Computed values

r2SCAN run on EuAuZn2Ge (space group Fmm2, No. 42) finished: density of states within about 0.4 eV of the Fermi level = 1.363 states/eV per atom, spin polarisation near the Fermi level = 78.46 %, shear modulus (Hill average) = 36.20 GPa, Young's modulus (Hill average) = 94.29 GPa, largest spin moment on one atom = 6.824 μB, Poisson's ratio (Hill average) = 0.302
PBEsol run on Hf6InAl (space group P4/mmm), Pb substituting for Al, 1 in 4 finished: density of states within about 0.4 eV of the Fermi level = 0.837 states/eV per atom
vdW-DF2 run on Sc4AuSe3 (space group P2/c, No. 13), neutral point defect H_i, 32-atom host supercell finished: density of states within about 0.4 eV of the Fermi level = 0.585 states/eV per atom
r2SCAN+rVV10 run on Ba8Bi5Te (space group I-4, No. 82), point defect Mn_Bi (site 2 of 2), sublattice concentration 1/10 finished: density of states within about 0.4 eV of the Fermi level = 0.218 states/eV per atom, spin polarisation near the Fermi level = -25.87 %, net spin moment of the cell = 5.964 μB, largest spin moment on one atom = 5.225 μB
HSE06 run on SrMgLaIn (space group F-43m, No. 216), neutral point defect Mg_La, 32-atom host supercell finished: density of states within about 0.4 eV of the Fermi level = 0.505 states/eV per atom
mBEEF run on Ti2CrRh2CoAl2 (space group P-4m2, No. 115), point defect Pt_Rh (site 1 of 2), sublattice concentration 1/8 finished: density of states within about 0.4 eV of the Fermi level = 0.566 states/eV per atom, net spin moment of the cell = 14.01 μB, largest spin moment on one atom = 2.361 μB
OFR2 run on Zr6IrTe2 (space group P31m, No. 157), neutral point defect Ir_Te, 27-atom host supercell finished: density of states within about 0.4 eV of the Fermi level = 0.834 states/eV per atom
r2SCAN run on Hf6ZrN7 (space group C2/m, No. 12) finished: density of states within about 0.4 eV of the Fermi level = 0.302 states/eV per atom
HSE03 run on Ag7Al3 (space group P1, No. 1) finished: density of states within about 0.4 eV of the Fermi level = 0.231 states/eV per atom
r2SCAN run on TaW4Ir5 (space group P4/mmm, No. 123), neutral point defect V_W (site 2 of 2), 40-atom host supercell finished: density of states within about 0.4 eV of the Fermi level = 0.567 states/eV per atom
r2SCAN run on Ti2NbRuAl4 (space group Pmmm, No. 47), neutral point defect H_i, 32-atom host supercell finished: density of states within about 0.4 eV of the Fermi level = 0.587 states/eV per atom
HSE06 run on SnMoTe4 (space group P-6m2, No. 187) (remark: doubtful) finished: density of states within about 0.4 eV of the Fermi level = 0.323 states/eV per atom
OFR2 run on ordered CdS0.2Te0.4Se0.4 (space group C2/m, No. 12) finished: density of states within about 0.4 eV of the Fermi level = 0.300 states/eV per atom
optB88-vdW run on TaTi2Sn2Se10 (space group P3m1, No. 156), point defect As_Se (site 9 of 10), sublattice concentration 1/30 finished: density of states within about 0.4 eV of the Fermi level = 0.391 states/eV per atom
HISS run on CoBiS2 (space group C2/m) finished: density of states within about 0.4 eV of the Fermi level = 0.118 states/eV per atom
LDA run on MgY2Cu2 (space group P4/mbm), neutral Mg-on-Y antisite, 30-atom cell finished: density of states within about 0.4 eV of the Fermi level = 0.824 states/eV per atom
HSE06+D3(BJ) run on ordered SnS1.75Te0.25 (space group Pm, No. 6) finished: density of states within about 0.4 eV of the Fermi level = 0.035 states/eV per atom
HSE06 run on MoCrC2 (space group P-3m1, No. 164), neutral point defect V_Cr (site 2 of 2), 32-atom host supercell finished: density of states within about 0.4 eV of the Fermi level = 0.365 states/eV per atom
HISS run on Hf3Ni4Si4 (space group Immm, No. 71) finished: density of states within about 0.4 eV of the Fermi level = 0.228 states/eV per atom
PBEsol+SOC run on CoPd2CuO (space group P4/mmm, No. 123) finished: density of states within about 0.4 eV of the Fermi level = 0.880 states/eV per atom, largest spin moment on one atom = 1.259 μB, largest orbital moment on one atom, in size = 0.125 μB
r2SCAN+SOC run on AlSi2O6 (space group C222) finished: density of states within about 0.4 eV of the Fermi level = 0.589 states/eV per atom
PBEsol run on PdCu3Ga3 (space group P63/m) finished: density of states within about 0.4 eV of the Fermi level = 0.275 states/eV per atom
LDA run on Y4C2Te (space group P2_1/m, No. 11), point defect I_Te, sublattice concentration 1/4 finished: density of states within about 0.4 eV of the Fermi level = 0.520 states/eV per atom
PBEsol run on Ba2Zn3In4Sn (space group P-4m2), neutral Zn-on-In antisite (site 2 of 3), 30-atom cell finished: density of states within about 0.4 eV of the Fermi level = 0.387 states/eV per atom